| Crystal | System | Theory | e²qQ/h of ⁷³Ge [MHz] | Integrated spin magnetization in the atom's Voronoi volume [electrons] |
|---|---|---|---|---|
| rutile GeO2 | V(O)–V(Ge), charge -1, spin 1/2, about Cs symmetry, nucleus: Ge with 6 O at 1.87 to 1.95 Å, 3.36 Å from the atom with the most spin | PBEsol on HSE06 geometries | 15.9 | -0.001 |